Zn8S3Te5 in Pm, neutral S monovacancy (site 3 of 3), 32-atom supercell, elemental reference states / PET-OMat-S (machine-learned potential) / ΔEf: 3.31 eV